DFT results

ordered Hf0.6Zr0.2Ti0.2N in R3m, neutral zirconium vacancy, 40-atom host supercell by r2SCAN+SOC => D(E) averaged from about 0.4 eV below to about 0.4 eV above E_F 0.287 states/eV per atom
γ′-trinickel aluminide, gold dopant on an aluminum site, 1 out of 8 by DFT (LDA) => D(E) averaged from about 0.4 eV below to about 0.4 eV above E_F 1.175 states/eV per atom, spin polarization around the Fermi energy -18.00 %, largest local magnetic moment (spin contribution) 0.216 μ_B
LaRhZn11 in P-1, neutral zinc vacancy (next to 2 La, 1 Rh and 9 Zn), 26-atom host supercell by r2SCAN+SOC => D(E) averaged from about 0.4 eV below to about 0.4 eV above E_F 0.383 states/eV per atom
Mo4Si3Ta in C2/c by r2SCAN+SOC => D(E) averaged from about 0.4 eV below to about 0.4 eV above E_F 0.596 states/eV per atom
WGe2 in I4/mmm, Hf substituting for W, 1 in 9 by DFT (PBEsol) => D(E) averaged from about 0.4 eV below to about 0.4 eV above E_F 0.297 states/eV per atom
Pd5SnY in P4/mmm, neutral palladium vacancy (12-fold site), 28-atom host supercell by hybrid DFT (HSE06) => D(E) averaged from about 0.4 eV below to about 0.4 eV above E_F 0.171 states/eV per atom
C3N2Ti8 in C2/m, neutral titanium vacancy (next to 2 C and 1 N), 26-atom host supercell by MS1 => D(E) averaged from about 0.4 eV below to about 0.4 eV above E_F 0.469 states/eV per atom
La2Pt2Au in P4/mbm, neutral Au-on-La antisite, 30-atom cell by DFT (r2SCAN) => D(E) averaged from about 0.4 eV below to about 0.4 eV above E_F 0.454 states/eV per atom